## orthorhombic Ga2Tl2Se2TeS (space group Fmm2)
PBEsol results
density: 6.931 g/cm³
mean distance to the nearest neighbour: 2.607 Å
lattice constant a: 6.401 Å
lattice constant b: 11.45 Å
lattice constant c: 11.32 Å
mean distance from Te to its 2 nearest neighbours: 2.638 Å

## trigonal Hf4SeS7 (space group P3m1)
PBE+D3(BJ) results
density: 6.388 g/cm³
mean distance to the nearest neighbour: 2.548 Å
lattice constant a: 7.240 Å
lattice constant c: 5.826 Å
mean distance from S to its 3 nearest neighbours: 2.541 Å
mean distance from Se to its 3 nearest neighbours: 2.665 Å

## orthorhombic MgAg2GeTe4 (space group Ama2)
PBEsol results
density: 5.498 g/cm³
mean distance to the nearest neighbour: 2.666 Å
lattice constant a: 8.976 Å
lattice constant b: 8.923 Å
lattice constant c: 12.42 Å
mean distance from Te to its 4 nearest neighbours: 2.726 Å

## tetragonal NiCo5Fe4Ru2 (space group I4/mmm)
PBEsol results
density: 9.779 g/cm³
mean distance to the nearest neighbour: 2.472 Å
lattice constant a: 3.581 Å
lattice constant c: 20.63 Å
mean distance from Ni to its 12 nearest neighbours: 2.483 Å
mean distance from Co to its 12 nearest neighbours: 2.502 Å

## A15 Mo3Si (space group Pm-3n)
PBE results
density: 8.866 g/cm³
mean distance to the nearest neighbour: 2.527 Å
lattice constant a: 4.910 Å
mean distance from Mo to its 14 nearest neighbours: 2.853 Å
measured: density 8.7 g/cm³ (A15), a = 4.888 Å (A15)

## cubic Cd4TeSe3 (space group P-43m)
PBE results
density: 5.383 g/cm³
mean distance to the nearest neighbour: 2.718 Å
lattice constant a: 6.309 Å
mean distance from Se to its 4 nearest neighbours: 2.702 Å
mean distance from Te to its 4 nearest neighbours: 2.825 Å

## Pb6Zn2Se3Te5 (space group Amm2)
PBEsol results
density: 7.919 g/cm³
mean distance to the nearest neighbour: 2.898 Å
lattice constant a: 4.334 Å
lattice constant b: 8.838 Å
lattice constant c: 24.62 Å
mean distance from Zn to its 6 nearest neighbours: 3.027 Å

## orthorhombic SnGeSi14 (space group Amm2)
PBEsol results
density: 2.886 g/cm³
mean distance to the nearest neighbour: 2.366 Å
lattice constant a: 7.814 Å
lattice constant b: 7.808 Å
lattice constant c: 11.03 Å
mean distance from Ge to its 4 nearest neighbours: 2.410 Å